Calculated properties

amorphous indium zinc oxide with an atomic In:Zn ratio of 5:1, In atom (bonded to 5 O at 2.09 to 2.22 Å) (the lower in coupling of 2 such), sample 6, generated by quenching, no defect introduced by LAK on r2SCAN geometries (remark: such values missed their lab check, which had only other elements; a learned potential made the glass) → ¹¹⁵In C_Q 129 MHz
non-crystalline In–Ga–Zn oxide with [In]:[Ga]:[Zn] = 2:1:2, In atom (bonded to 6 O; to 7 O without the defect; 3.72 Å from the defect) at interstitial H (charge +1; as a hydroxyl; nearest metals Zn at 2.5 Å, Zn at 2.6 Å, In at 2.8 Å, In at 2.8 Å and In at 3.2 Å) by HSE06 on r2SCAN geometries (remark: such values missed their lab check, which had only other elements; a learned potential made the glass; includes a lasting rearrangement of the glass; the sign means little, as η is near 1) → ¹¹⁵In C_Q 237 MHz
non-crystalline In–Ga–Zn oxide with [In]:[Ga]:[Zn] = 10:1:1, In atom (bonded to 6 O; 3.62 Å from the defect) at interstitial H (charge +1; as a hydroxyl; nearest metals In at 2.7 Å, In at 2.7 Å, In at 2.9 Å, Zn at 3.1 Å and In at 3.1 Å) by r2SCAN meta-GGA (remark: such values missed their lab check, which had only other elements; a learned potential made the glass) → ¹¹⁵In C_Q 130 MHz, electric field gradient asymmetry parameter 0.23
amorphous indium gallium oxide with an atomic In:Ga ratio of 2:1, In atom (bonded to 6 O; to 5 O without the defect; 3.74 Å from the defect) at an O vacancy holding one H (charge -1; as H on metal; the missing O was bonded to 2 In and 2 Ga; nearest metals In at 1.6 Å, In at 2.0 Å, Ga at 2.2 Å, Ga at 3.0 Å and Ga at 3.3 Å) by HSE06 on r2SCAN geometries (remark: such values missed their lab check, which had only other elements; a learned potential made the glass; it may ionize in a larger cell; metals trap two of the electrons, and in HSE06 such forms are almost never as stable as charge +1; includes a lasting rearrangement of the glass) → ¹¹⁵In C_Q 163 MHz
In2O3 (amorphous), In atom (bonded to 6 O; 3.81 Å from the defect) at an O vacancy holding one H (charge +1; as H on metal; the missing O was bonded to 4 In; nearest metals In at 2.0 Å, In at 2.4 Å, In at 2.5 Å, In at 2.6 Å and In at 3.4 Å) by HSE06 on r2SCAN geometries (remark: such values missed their lab check, which had only other elements; a learned potential made the glass) → ¹¹⁵In C_Q 178 MHz
non-crystalline In–Ga–Zn oxide with [In]:[Ga]:[Zn] = 5:1:6, In atom (with a share of the trapped electrons; neighbours O at 2.07, 2.17 and 2.18 Å; nearest metal In at 2.89 Å; 1.57 Å from the defect) at an O vacancy with one H 2.6 Å away (charge -1; as H on metal; the missing O was bonded to 2 In and 2 Zn; the metals nearest to the vacant site are In at 1.6 Å, In at 1.9 Å, Zn at 2.6 Å, Zn at 2.7 Å and Zn at 2.9 Å) by HSE06 on r2SCAN geometries (remark: such values missed their lab check, which had only other elements; a learned potential made the glass; it may ionize in a larger cell; metals trap two of the electrons, and in HSE06 such forms are almost never as stable as charge +1) → ¹¹⁵In C_Q -398 MHz, electric field gradient asymmetry parameter 0.72
non-crystalline In–Ga–Zn oxide with [In]:[Ga]:[Zn] = 3:2:1, In atom (bonded to 6 O; to 5 O without the defect; 3.97 Å from the defect) at an O vacancy (charge 0; the missing O was bonded to 1 In and 2 Ga; nearest metals Ga at 1.5 Å, Ga at 1.7 Å, In at 2.7 Å, Ga at 3.3 Å and Zn at 3.6 Å) by r2SCAN meta-GGA (remark: such values missed their lab check, which had only other elements; a learned potential made the glass) → ¹¹⁵In C_Q 232 MHz, electric field gradient asymmetry parameter 0.64
non-crystalline In–Ga–Zn oxide with [In]:[Ga]:[Zn] = 3:1:1, In atom (bonded to 6 O; 3.97 Å from the defect) at interstitial H (charge -1; as H on metal; nearest metals Ga at 1.8 Å, In at 1.9 Å, Zn at 3.0 Å, In at 3.4 Å and In at 3.4 Å) by r2SCAN meta-GGA (remark: such values missed their lab check, which had only other elements; a learned potential made the glass; usually not the lowest form at this charge) → ¹¹⁵In C_Q 118 MHz, electric field gradient asymmetry parameter 0.88
amorphous indium zinc oxide with an atomic In:Zn ratio of 2:1, In atom (bonded to 5 O at 2.04 to 2.17 Å) (the higher in coupling of 2 such), sample 6, generated by quenching, no defect introduced by LAK on r2SCAN geometries (remark: such values missed their lab check, which had only other elements; a learned potential made the glass) → ¹¹⁵In C_Q 116 MHz